Q: What does DFT-LDA give for Cu3In (P-6m2)?
A: The mean Fermi velocity is 8.419 10⁵ m/s.

Q: What does DFT (r2SCAN) give for Sn2BaO3 (C2/c)?
A: The lowest optical phonon at the zone centre (negative if imaginary) is 33.49 cm⁻¹.

Task: estimate the AM05 result for CsBiIn2Br6 (R3).
Answer: mean electron effective mass 1.04 electron masses

Q: What does DFT (PBEsol) give for NiHf4 (I4/m) (pressurized to 6 GPa) (remark: without LO-TO splitting)?
A: The highest zone-center phonon frequency is 162 cm⁻¹.

Q: What does EAM (force field) give for MgZr3Ti2 (P4/mmm)?
A: The elastic constant C44 is 54.33 GPa, the Poisson's ratio (Hill average) is 0.353, the longitudinal speed of sound in a polycrystal is 5.315 km/s, the transverse speed of sound in a polycrystal is 2.536 km/s and the elastic Debye temperature is 308.5 K.

Q: What does hybrid DFT (HSE06) give for RuLaGe2 (R-3m)?
A: The elastic constant C44 is 62.91 GPa.

Task: estimate the DFT (r2SCAN) result for InTlRb2Br4 (P2/m).
Answer: lattice constant a 8.310 Å, lattice constant b 4.814 Å, lattice constant c 8.335 Å, density 4.279 g/cm³, mean distance to the nearest neighbour 3.380 Å and β of the conventional cell 109.5 °

Task: estimate the DFT (PBEsol) result for Nb2Ca4S9 (P63/m) (remark: without LO-TO splitting).
Answer: highest zone-center phonon frequency 424 cm⁻¹

Task: estimate the PET-OMAD-S (machine-learned potential) result for InZn2Ca (P4/mmm).
Answer: lowest optical phonon at the zone centre (negative if imaginary) 45.61 cm⁻¹

Q: What does hybrid DFT (HSE06) give for VNbC2 (I41/amd) (on the lattice of TaNbC2)?
A: The density of states within about 0.2 eV of the Fermi level is 0.455 states/eV per atom.

Task: estimate the PET-OMat-S (machine-learned potential) result for SnFeMnNb (F-43m).
Answer: bulk modulus 198 GPa

Q: What does DFT (r2SCAN) give for moganite (SiO2) (C2/c)?
A: The static dielectric constant is 4.
Experimentally, SiO2 (amorphous, quartz glass) has a static permittivity of 3.8.

Task: estimate the hybrid DFT (HSE06) result for AlInSb2 (P3m1) (+3% biaxial strain parallel to (11-20)).
Answer: calculated smallest direct gap 0.370 eV

Q: What does PET-OMat-S (machine-learned potential) give for Cu3Ti2Hf (P-3m1)?
A: The elastic constant C44 is 30.17 GPa, the Poisson's ratio (Hill average) is 0.372, the longitudinal speed of sound in a polycrystal is 4.470 km/s, the transverse speed of sound in a polycrystal is 2.015 km/s and the elastic Debye temperature is 272.0 K.

Q: What does hybrid DFT (HSE06) give for GaAs2 (Pa-3) (remark: doubtful)?
A: The density of states within about 0.4 eV of the Fermi level is 0.357 states/eV per atom.

Task: estimate the LAK result for Li2YScI8 (C2/m).
Answer: calculated band gap 2.3 eV

Q: What does DFT-LDA give for Y2LaO4I (P4/mmm)?
A: The formation energy is -3.5 eV per atom.

Q: What does PBEsol+DMFT give for Cr4ZrHf (F-43m)?
A: The largest lasting moment of a d shell in the paramagnet is 0.146 μB, the largest instantaneous moment of a d shell is 2.064 μB and the mass enhancement of the quasiparticles is 1.242.

Q: What does HISS give for TiZrMgO5 (Cmc21) (pressurized to 2 GPa)?
A: The calculated band gap is 5.9 eV.

Q: What does DFT (r2SCAN) give for AlInMgO4 (R3m)?
A: The hole mass (harmonic mean over directions) is 2.554 m_e.

Q: What does DFT (r2SCAN) give for AlInMg6 (Amm2)?
A: The resistivity at 300 K is 8 μΩ cm.

Q: What does MS-PBEl give for MoVSi4 (C2/m) (remark: doubtful: it includes the strain energy of another functional's geometry)?
A: The formation energy is -0.4 eV per atom.

Task: estimate the WC result for Au2Zr (I4/mmm).
Answer: volume 18 Å³ per atom

Q: What does DFT (PBEsol) give for Mg2C3 (Pnnm) (+2.25% shear strain between [001] and [010])?
A: The static dielectric constant is 11.

Q: What does DFT (r2SCAN) give for La3CoSn (Pm-3m) (remark: without LO-TO splitting)?
A: The highest zone-center phonon frequency is 122 cm⁻¹.

Q: What does WC give for AlCuRuIr (F-43m)?
A: The density of states within about 0.2 eV of the Fermi level is 1.161 states/eV per atom and the mean Fermi velocity is 3.361 10⁵ m/s.

Q: What does DFT (r2SCAN) give for LiRuBr4 (I-4) (remark: doubtful: a missing or small moment may come from starting with too little spin, or none; without LO-TO splitting)?
A: The highest zone-center phonon frequency is 295 cm⁻¹.

Task: estimate the PET-OMat-S (machine-learned potential) result for Zn2CoZr3 (P4/mmm) (remark: not the ground state).
Answer: formation energy -0.3 eV per atom

Task: estimate the HSE06+D3(BJ) result for GaIn3Se3S (Cm) (pressurized to 2 GPa).
Answer: calculated smallest direct gap 1.398 eV

Task: estimate the DFT (r2SCAN) result for Cu2AgAsTe4 (I-42m).
Answer: volume 28 Å³ per atom

Task: estimate the PET-OMat-S (machine-learned potential) result for Li2NaRbTe2 (P4mm).
Answer: elastic constant C44 5.55 GPa, Poisson's ratio (Hill average) 0.150, longitudinal speed of sound in a polycrystal 2.521 km/s, transverse speed of sound in a polycrystal 1.618 km/s and elastic Debye temperature 168.2 K

Task: estimate the rVV10 result for Re3TiS5Te3 (P3m1).
Answer: formation energy -0.3 eV per atom